DFT results

r²SCAN run on tetragonal Sc2SbO2 (I4/mmm) finished: net magnetization = 0.00 μB/atom
r²SCAN+rVV10 run on orthorhombic ThAsTe2 (Cmcm) finished: cell volume per atom = 28.7 A^3/atom
r²SCAN run on SrNbO3 (Imma), (100) surface finished: E_surf = 1.55 J m-2
r²SCAN run on cubic MgCu (Pm-3m) finished: hyperbolic bandwidth = 0.00 eV, C* value in CIELAB colour space = 4, L* = 93, colour coordinate a* = -4, b* = 0.0, lowest principal plasma energy = 8.67 eV